Calculated properties

Ti(N(CH3)2)2(NH)Cl2 adsorbed on N/Ti-terminated TiN(100) / rev-vdW-DF2 / shortest bond from adsorbate Ti to surface N 2.12 Å / shortest bond from adsorbate Ti to surface Ti 2.92 Å / shortest bond from adsorbate N to surface Ti 1.95 Å / shortest bond from adsorbate Cl to surface Ti 2.45 Å / longest Ti-N bond length within the adsorbate 2.22 Å / C-N bond length within the adsorbate 1.47 Å